Simulation summary

formula & symmetry & case & theory & remark & result \\
\hline
amorphous HfO2 surface with OH at an areal density of 6.7 nm⁻² & - & Si atom (in SiH2; bonded to 2 H, and to 2 O of the surface) of reacted SiH2 (turned into H3OSi (with OH from the slab, on O)), adsorption density 0.84 nm⁻² & r²SCAN on r²SCAN+rVV10 geometries & one small patch, and a learned potential made the glass; other products may be lower & Bader charge of Si (ground state) 2.94 e \\
bare Ti(0001) & - & C atom (in C2H5S; bonded to 2 H, C and S) of reacted EtSH (split into C2H5S (on Ti) and H (on Ti)), coverage 0.84 per nm² & r²SCAN ΔSCF on r²SCAN+rVV10 geometries & its lab check passed, but had no case like this; other products may be lower & core-level C 1s binding energy (from the Fermi level, calibrated to one measured line) 285.03 eV \\
pristine Mo(110) after an uptake of 3.6 S atoms nm⁻² & - & recoil ejection of Mo from the surface, 0 K, 0.84 nm² cell, Mo kicked outward along the normal, 10 Mo-Mo and 1 Mo-S bonds to the surface, 1.68 Å below the topmost atom & r²SCAN+rVV10 on r²SCAN geometries & the same calculation in r2SCAN missed its lab check on differences between elements' cohesive energies & frozen-atom removal energy (to take neutral Mo far away with every atom frozen) 7.84 eV \\
amorphous In-Ga oxide (In:Ga = 1:2) & - & Ga atom (bonded to 4 O; 2.87 Å from the defect) at an O vacancy holding one H (charge -1; as H on metal; the missing O was bonded to 3 Ga; nearest metals Ga at 1.6 Å, In at 2.2 Å, Ga at 2.3 Å, Ga at 2.9 Å and Ga at 3.4 Å) & LAK on r²SCAN geometries & such values missed their lab check; a learned potential made the glass; metals trap two of the electrons, and in HSE06 such forms are almost never as stable as charge +1; the sign means little, as η is near 1 & quadrupole coupling C_Q of ⁷¹Ga -14.8 MHz \\
MgO & - & Ga dopant on a Mg site neighboring a B dopant on a Mg site, charge +1, spin 1/2, about Cs symmetry, nucleus: Ga with 6 O at 1.96 to 2.13 Å, part of the defect, 3.47 Å from the atom with the most spin & PBEsol on HSE06 geometries & this charge is never the stable one & quadrupole coupling eQVzz/h of ⁶⁹Ga -8.64 MHz; net spin on the atom (in its Voronoi cell) 0.005 electrons \\
AlH(CH2CHCH2) adsorbed on the (100) facet of NiAl with Al as the terminating layer & - & - & RPBE//rev-vdW-DF2 & the same calculation in rev-vdW-DF2 missed its lab check; some starts fell apart, so it may be short-lived & formation energy (against Al(s), CH4(g) and H2(g)) 2.48 eV \\
ZrSi2 & Cmcm & (010) cleavage, C49 phase (c < a < b setting), cleaved across a 1.53 Å interplanar gap, Si-terminated on both faces & r²SCAN+rVV10 on r²SCAN geometries & not checked against measurements & rigid work of separation (both faces together, unrelaxed) 4.34 J/m²; peak traction (in rigid separation, estimated at r2SCAN's peak opening) 30.0 GPa \\
alpha-cristobalite SiO2 (101) surface carrying 4.9 × 10¹⁴ single silanols/cm² & - & band of the bend of OH bonded to Si (the highest in wavenumber of 3 such; one mode per cell) at the reacting site after the step O-H* + RuCpEt(CO)2 → O-Ru(C5H5)(CO)2* + C2H6, supercell cross-section 1.6 nm² & r²SCAN+rVV10 & not checked against measurements; the product may have lower forms & infrared intensity (per cell, field normal to the surface) 57 km/mol \\
amorphous Ga-Zn oxide (Ga:Zn = 1:1) & - & O atom (of a hydroxyl; neighbours Zn at 1.89 Å (which has 4 O), Zn at 1.98 Å (4 O); H at 0.970 Å; 0.97 Å from the defect) at interstitial H (charge -1; as a hydroxyl; nearest metals Zn at 2.4 Å, Zn at 2.4 Å, Zn at 2.6 Å, Zn at 2.7 Å and Zn at 3.2 Å) & LAK ΔSCF on r²SCAN geometries & a learned potential made the glass; metals trap two of the electrons; includes a lasting rearrangement of the glass; without the cell's charged background, about 0.2 eV higher per unit of positive charge & core-level O 1s binding-energy shift (relative to its element's mean in the defect-free film) 0.84 eV \\
individual Pt adatom on Al(111) at +1.5% (tensile) in-plane biaxial strain & - & - & transition-state theory on r²SCAN+rVV10 & not checked against measurements; the adatom is metastable, as it's lower once it enters or rearranges the surface; the prefactor is assumed, and may be tenfold off; only a scale, as the barrier is under 3 kT & rate per path of hopping in the easiest direction (25 °C) 3.4e+11 s⁻¹; rate per path of hopping in the easiest direction (100 °C) 7.5e+11 s⁻¹; rate per path of hopping in the easiest direction (250 °C) 2.1e+12 s⁻¹; rate per path of hopping in the easiest direction (400 °C) 3.8e+12 s⁻¹ \\
β-Si3N4(0001) termination carrying 6.0 OH + 6.0 NH per nm² & - & Cl atom (bonded to Al; accepting an H bond from O; one of 3 alike) of intact adsorbed AlCl3, adsorption density 0.67 nm⁻² & r²SCAN on r²SCAN+rVV10 geometries & the surface is metastable, as it has a lower form; a bond of the surface opens & Bader charge of Cl (ground state) -0.80 e; Bader charge of Cl (with the core hole, counting its charge) 0.02 e; adsorbate's gain of Bader electrons with the core hole (which overstates the charge transfer) 0.10; range of the initial-state Cl 2p3/2 shifts over the like atoms (highest less lowest) 0.55 eV \\
the reaction CH3CH2I* → CH2CH2I* + H* on Ru(0001) precovered with 9.8 CO per nm² & - & 1.02 nm² cell & r²SCAN+rVV10//rev-vdW-DF2 & the same calculation in rev-vdW-DF2 missed its lab check on clean surfaces' barriers; any barrier to entering the layer is left out; only an estimate, as no saddle converged; further bonds break past the saddle & energy of the transition state relative to the gas-phase reactant -0.47 eV \\
N diffusion into the Sc-terminated ScSi(010) surface & - & axes c < a < b, the most weakly bound atom of an adsorbed layer of 5.2 N atoms/nm² (3 per cell), with the others left on the surface, from its most stable site up to 2.15 Å deep to that 2.15 to 4.3 Å deep & r²SCAN+rVV10 on rescaled rev-vdW-DF2 geometries & not checked against measurements; not the effective barrier, as the route passes a lower minimum that would trap the atom & energy of the saddle point relative to the starting site (without zero-point energy) 0.69 eV \\
α-Al2O3 & - & Mg dopant on an Al site neighboring a Hf dopant on an Al site, charge -1, spin 1/2, about C3 symmetry, nucleus: O with 3 Al at 1.83 to 1.96 Å and 1 Hf at 2.05 Å, 2.05 Å from the atom with the most spin, mean of 3 alike & r²SCAN on HSE06 geometries & in a test radical the isotropic part was over 25% off the all-electron value & isotropic ¹⁷O hyperfine coupling a -2.62 MHz; axial ¹⁷O hyperfine coupling b (A∥ = a + 2b) -3.23 MHz \\
wurtzite AlN & P63mc & Ti on Al's site next to Zn on Al's site, charge +1, spin 1/2, about Cs symmetry, nucleus: N with 3 Al at 1.85 to 1.88 Å and 1 Zn at 1.95 Å, 3.29 Å from the atom with the most spin, mean of 2 alike & r²SCAN on HSE06 geometries & in a test radical the isotropic part was over 25% off the all-electron value & isotropic ¹⁴N hyperfine coupling a 4.41 MHz; axial ¹⁴N hyperfine coupling b (A∥ = a + 2b) 4.01 MHz \\
Hf–Hg pair (neutral atoms, isolated) & - & ΔE = E_pair − ΣE_atom, lowest electronic state identified & scalar-relativistic ωB97M-V & not checked against measurements & interaction energy (0.45 Å apart) 7616.2 eV; interaction energy (0.5 Å apart) 5353.2 eV; interaction energy (0.6 Å apart) 2719.0 eV; interaction energy (0.7 Å apart) 1496.0 eV; interaction energy (0.8 Å apart) 861.2 eV; interaction energy (0.9 Å apart) 512.8 eV \\
cubic Sc2O3 & Ia-3 & Mg dopant on a Sc site neighboring a Mg dopant on a Sc site, minimum-energy configuration at every charge state & r2SCAN & the pair may not be bound; not checked against measurements & relaxation volume (charge -2, Fermi level at the valence band top) -0.9 Å³; relaxation volume (charge -2, Fermi level at the conduction band bottom) -3.6 Å³; slope of the formation energy with tensile biaxial strain in the (001) plane (charge -2, Fermi level at the valence band top, minimum over orientations) 8 meV/%; slope of the formation energy with tensile biaxial strain in the (001) plane (charge -2, Fermi level at the valence band top, maximum over orientations) 16 meV/%; slope of the formation energy with tensile strain under uniaxial stress along [110] (charge -2, Fermi level at the valence band top, minimum over orientations) -2 meV/%; slope of the formation energy with tensile strain under uniaxial stress along [110] (charge -2, Fermi level at the valence band top, maximum over orientations) 13 meV/% \\
reaction WCl6(g) + 5/3 Si3H8(g) → WSi2(s) + 3 SiCl2(g) + 20/3 H2(g) & - & - & CCSD(T) with measured sublimation enthalpies and rev-vdW-DF2's formation energy of the solid & - & reaction enthalpy at 298 K -2.20 eV \\
a-SiCN:H (21 at.% H, Si46N32C26H28) & - & reaction Si-N + H2 → Si-H + H-N of one molecule with one Si-N bond, single bond of length 1.87 Å chosen for a low saddle-point energy, nearest neighbours 3 N and 1 C for the attacked Si and 3 Si for the leaving N, angles to the bond at the latter 108° and 133° & r²SCAN on r²SCAN+rVV10 geometries & not checked against measurements; the glass is a bond-switching model; this glass's gap and easiest reactions may be those of defects & energy of the molecule beside the bond before it reacts (relative to the free gas and the empty glass) 1.09 eV \\
initially bare anatase TiO2(001), after adsorbing 5.5 HBr per nm² & - & 1.28 nm² cell & HSE06//r²SCAN+rVV10 & a rebuilt layer, which a real surface needn't reach; the starting surface has a lower form & shift of the vacuum level from the unmodified surface (against the potential deep in the slab) 1.44 eV \\
non-crystalline In–Ga–Zn oxide with [In]:[Ga]:[Zn] = 2:1:2 & - & O atom (bonded to 1 In, 1 Ga and 1 Zn; 3.43 Å from the defect) at interstitial H (charge -1; as H on metal; nearest metals In at 1.8 Å, In at 2.2 Å, Ga at 2.7 Å, Zn at 2.8 Å and Ga at 2.9 Å) & r2SCAN & such values missed their lab check; a learned potential made the glass; usually not the lowest form at this charge & quadrupole coupling C_Q of ¹⁷O 3.65 MHz; field-gradient asymmetry η 0.84 \\
amorphous Ga-Zn oxide (Ga:Zn = 1:5) & - & O atom (bonded to 1 Ga and 2 Zn; 3.47 Å from the defect) at interstitial H (charge -1; as a hydroxyl; nearest metals Zn at 2.4 Å, Ga at 2.4 Å, Zn at 2.5 Å, Zn at 2.7 Å and Zn at 2.7 Å) & r2SCAN & such values missed their lab check; a learned potential made the glass; metals trap two of the electrons, and in HSE06 such forms are almost never as stable as charge +1; includes a lasting rearrangement of the glass & quadrupole coupling C_Q of ¹⁷O 3.30 MHz; field-gradient asymmetry η 0.49 \\
SiC & P63mc & (0001) cleavage, 6H, interlayer spacing 1.89 Å at the cut, complementary Si- and C-terminated faces & r2SCAN & - & rigid separation energy (at a rigid opening of 0.15 Å) 0.294 J/m²; rigid separation energy (at a rigid opening of 0.3 Å) 0.961 J/m²; rigid separation energy (at a rigid opening of 0.45 Å) 1.783 J/m²; rigid separation energy (at a rigid opening of 0.52 Å) 2.184 J/m²; rigid separation energy (at a rigid opening of 0.6 Å) 2.642 J/m²; rigid separation energy (at a rigid opening of 0.8 Å) 3.744 J/m² \\
bare Cu(100) & - & ordered monolayer of the carboxylic acid C13H23F3O2 (R-COOH → RCOO* + ½ H2, R = 12,12,12-trifluorododecyl) & BEEF-vdW on rev-vdW-DF2 geometries & not checked against measurements; a small difference, which magnifies errors & reaction energy per added molecule (on going from 3.16 to 3.94 per nm², negative if favourable) -1.0 eV; reaction energy per added molecule (on going from 3.94 to 4.51 per nm², negative if favourable) -2.4 eV \\
Al2SbAs & P-4m2 & Sn on Sb's site, an ordered alloy & HSE06 & spin-orbit coupling matters here, and is left out; not checked against measurements & transition level above valence band (0/-1) 0.53 eV; transition level below conduction band (0/-1) 0.82 eV \\
an extra K atom in amorphous W36Si14N50 & - & relaxed from the largest voids, mean over sites & PBEsol on r²SCAN geometries & the same calculation in r2SCAN missed its lab check; a learned potential made the glass; the glass settled further at some sites; other atoms move most in some hops; single hops understate the barrier to diffusion & barrier of the easiest single hop 2.49 eV; solution energy at the easiest hop's saddle (against bulk K) 2.42 eV \\
uncoated RuO2(110) substrate & - & ordered monolayer of the amine C18H39N (R-NH2 → RNH2*, R = octadecyl), molecular coverage 5.1 nm⁻², 2 per periodic cell & BEEF-vdW on rev-vdW-DF2 geometries & not checked against measurements; r2SCAN+rVV10's magnetism here may be an artefact; without spin, though the layer may be magnetic & reaction energy per molecule (from the uncoated surface and the gas, negative if favourable) -2.00 eV \\
reaction Si(CH3)2(N(CH3)2)* → Si(CH3)(N(CH3)2)* + CH3* on W(110) & - & - & r²SCAN+rVV10//rev-vdW-DF2 & not checked against measurements & reaction energy (each species adsorbed separately) -0.68 eV \\
bare Ir(111) surface & - & reaction MoCl5 → MoCl4* + Cl* (dissociative adsorption), periodic surface cell, 1.02 nm² & r²SCAN+rVV10 & this method missed its lab check on barriers & activation barrier (from the adsorbed state) 0.12 eV; transition-state energy (relative to the separated reactants) -4.04 eV; reverse barrier 0.36 eV \\
pristine Pt(111) & - & C atom (in C9H15Pt; bonded to 3 H and Pt; 5.8 Å above the adsorbate-free surface's top heavy atom; one of 2 alike) of the adsorbed product of the step Pt(MeCp)Me3 → C9H15Pt* + H* (Pt(MeCp)Me3 dissociates at a C-H bond of the ring's methyl), adsorption density 0.94 nm⁻² & PBEsol ΔSCF on r²SCAN+rVV10 geometries & not checked against measurements; the program warned about the relaxation's electronic state; the product may have lower forms; a charge-transfer final state, so the main line may lie higher & core-level C 1s binding-energy shift (relative to C bonded to 3 H and Pt in gaseous Pt(MeCp)Me3, after adding the adsorbate-free surface's work function) 0.38 eV \\
nitrogen-substituted ZrO2 in the antipolar orthorhombic Pbca structure (3.12% of anion sites substituted, compensating vacancies on 1.56% of oxygen sites) & - & epitaxially constrained to the polar phase's 0% biaxially strained (111) plane, in its own most stable orientation, Zr32O61N2 cell & HSE06 on r²SCAN+rVV10 geometries & not checked against measurements & energy relative to the polar Pca21 film -5.0 meV per formula unit \\
heavily doped Si (Fd-3m) with In substituting for 0.781% of the host atoms (3.9×10²⁰ cm⁻³) & - & non-SOC calculation, ordered array of neutral impurities, host at its undoped r2SCAN lattice constants & LAK on r²SCAN geometries & the same calculation in HSE06 missed its lab check; the mass is rough, as the band is strongly mixed & optical effective mass of the holes 0.421 m_e; unscreened plasma energy 1.13 eV \\